| Crystal | Method | Remark | DH_298 (bond dissociation enthalpy) [kJ mol⁻¹] | ΔG (298 K, 1 bar) [kJ mol⁻¹] | ΔG (500 K, 1 bar) [kJ mol⁻¹] | ΔG (700 K, 1 bar) [kJ mol⁻¹] |
|---|---|---|---|---|---|---|
| gas-phase reaction MgCl(OMe) → MgCl + OMe | ωB97M-V//PBE0-D3(BJ) | not checked against measurements | 390.3 | 345 | 313 | 281 |